Relaxed structures from a DFT study of Ni(CH2CHCH) adsorbed on Al/Ni-terminated NiAl(110) precovered with 6.4 Al(CH3) per nm²

They can include metastable forms and reference structures, such as a clean host or a free molecule. Learned potentials proposed many of the starting structures, and made any amorphous part.

A slab (Al38C9H22Ni33), relaxed in rev-vdW-DF2 with the first 32 atoms held:
102
Lattice="9.9787 0 0 -3.3262 9.408 0 0 0 25" pbc="T T F"
Ni 0 0 6
Al 2.495 0 6
Ni 4.989 0 6
Al 7.484 0 6
Al -0.832 2.352 6
Ni 1.663 2.352 6
Al 4.158 2.352 6
Ni 6.652 2.352 6
Ni -1.663 4.704 6
Al 0.832 4.704 6
Ni 3.326 4.704 6
Al 5.821 4.704 6
Al -2.495 7.056 6
Ni 0 7.056 6
Al 2.495 7.056 6
Ni 4.989 7.056 6
Al 0.832 1.176 8.037
Ni 3.326 1.176 8.037
Al 5.821 1.176 8.037
Ni 8.316 1.176 8.037
Ni 0 3.528 8.037
Al 2.495 3.528 8.037
Ni 4.989 3.528 8.037
Al 7.484 3.528 8.037
Al -0.832 5.88 8.037
Ni 1.663 5.88 8.037
Al 4.158 5.88 8.037
Ni 6.653 5.88 8.037
Ni -1.663 8.232 8.037
Al 0.832 8.232 8.037
Ni 3.326 8.232 8.037
Al 5.821 8.232 8.037
Al 9.128 2.348 10.034
Ni 1.679 2.371 10.037
Ni -1.638 4.742 10.024
Al 0.85 4.738 10.038
Al 2.468 7.036 10.019
Ni 4.976 7.023 10.035
Al 2.506 0.012 10.087
Ni 5.005 0.03 10.128
Al 7.478 0.012 10.056
Al 4.157 2.346 10.105
Ni 6.593 2.308 10.116
Ni 3.349 4.698 10.095
Al 5.832 4.69 10.078
Ni -0.009 7.087 10.098
Al 7.477 7.057 10.085
Ni 6.641 9.388 10.057
Ni 3.294 8.141 11.933
Al 0.795 1.149 11.99
Ni 8.343 1.161 12.048
Al 7.545 3.537 11.979
Ni 0.01 3.582 11.956
Al 2.466 3.556 12.071
Al 4.194 5.838 12.112
Al -0.842 5.894 12.118
Ni 1.643 5.939 12.147
Al 5.757 8.209 12.056
Al 0.811 8.276 12.129
Ni 3.392 1.196 12.205
Ni 5.036 3.46 12.194
Ni 6.662 5.856 12.2
Ni -1.699 8.252 12.192
Al 5.887 1.143 12.552
C 7.433 0.879 13.898
Ni 1.351 2.242 13.881
Al 0.85 4.65 14.012
Al 2.58 7.098 13.964
Al 2.426 0.064 14.139
Al 3.792 2.645 14.145
Al 6.012 4.529 14.052
Al 7.356 7.13 14.062
C 8.461 1.772 14.246
H 8.254 2.853 14.182
H 4.267 9.278 14.304
C -0.231 1.461 14.91
H 9.792 0.393 15.165
H -0.087 2.061 15.828
C 6.583 4.122 15.904
C 0.441 4.908 15.942
C 3.01 7.292 15.879
C -0.183 9.019 15.941
C 7.007 7.307 16.01
H 0.855 9.38 16.023
C 3.65 2.913 16.119
H 6.538 3.034 16.059
H 7.623 4.444 16.051
H 3.479 8.263 16.1
H 0.023 5.903 16.153
H 3.717 6.499 16.176
H 5.955 7.064 16.224
H -0.182 7.94 16.151
H -0.28 4.154 16.291
H 3.737 3.979 16.377
H -2.779 8.321 16.384
H 2.67 2.557 16.471
H 1.354 4.794 16.546
H 2.118 7.192 16.512
H 7.633 6.618 16.595
H 2.561 0.104 16.734
H 4.427 2.362 16.669
H 5.971 4.608 16.677

A slab (Al38C6H18Ni32), relaxed in rev-vdW-DF2 with the first 32 atoms held:
94
Lattice="9.9787 0 0 -3.3262 9.408 0 0 0 25" pbc="T T F"
Ni 0 0 6
Al 2.495 0 6
Ni 4.989 0 6
Al 7.484 0 6
Al -0.832 2.352 6
Ni 1.663 2.352 6
Al 4.158 2.352 6
Ni 6.652 2.352 6
Ni -1.663 4.704 6
Al 0.832 4.704 6
Ni 3.326 4.704 6
Al 5.821 4.704 6
Al -2.495 7.056 6
Ni 0 7.056 6
Al 2.495 7.056 6
Ni 4.989 7.056 6
Al 0.832 1.176 8.037
Ni 3.326 1.176 8.037
Al 5.821 1.176 8.037
Ni 8.316 1.176 8.037
Ni 0 3.528 8.037
Al 2.495 3.528 8.037
Ni 4.989 3.528 8.037
Al 7.484 3.528 8.037
Al -0.832 5.88 8.037
Ni 1.663 5.88 8.037
Al 4.158 5.88 8.037
Ni 6.653 5.88 8.037
Ni -1.663 8.232 8.037
Al 0.832 8.232 8.037
Ni 3.326 8.232 8.037
Al 5.821 8.232 8.037
Al 7.484 0 10.028
Al -0.832 2.352 10.028
Ni 0.023 0 10.064
Al 2.491 0.01 10.097
Ni 4.985 -0.001 10.059
Al 4.162 2.342 10.098
Ni 1.668 2.353 10.059
Ni 6.629 2.353 10.064
Ni -1.655 4.73 10.052
Al 0.848 4.73 10.056
Ni 3.348 4.7 10.061
Al 5.834 4.697 10.097
Al 2.478 7.03 10.056
Ni 4.981 7.03 10.052
Ni -0.022 7.06 10.06
Al 7.47 7.063 10.096
Ni 8.316 1.177 11.947
Ni 0.005 3.542 11.987
Al 2.496 3.539 12.044
Al 0.83 8.221 12.044
Ni 3.32 8.218 11.987
Al 7.574 3.489 12.076
Al 4.181 5.848 12.113
Al -0.855 5.912 12.113
Al 5.73 8.273 12.075
Al 5.866 1.115 12.179
Al 0.787 1.237 12.179
Ni 3.326 1.176 12.205
Ni 5.07 3.467 12.204
Ni 1.663 5.88 12.23
Ni 6.652 5.881 12.205
Ni -1.744 8.293 12.204
Al 0.74 4.543 13.978
Al 2.585 7.216 13.978
Al 3.971 2.492 14.061
Al 6.033 4.561 14.064
Al 7.268 7.203 14.064
Al -0.644 9.266 14.061
C 0.431 4.483 15.923
C 2.889 7.272 15.924
C 6.749 7.539 15.947
C 3.619 2.786 15.992
C 6.548 4.238 15.95
C -0.294 8.97 15.992
H 6.631 3.153 16.121
H 6.665 8.626 16.107
H -0.067 3.547 16.217
H 3.636 3.861 16.228
H 7.529 4.686 16.16
H -0.224 5.319 16.221
H 3.544 6.436 16.221
H 5.767 7.092 16.159
H -0.316 7.895 16.227
H 3.384 8.209 16.223
H 2.633 2.392 16.276
H 0.693 9.359 16.277
H 1.363 4.575 16.497
H 1.955 7.176 16.495
H 2.28 0.054 16.627
H 4.372 2.297 16.628
H 5.833 4.641 16.681
H -2.516 7.144 16.683
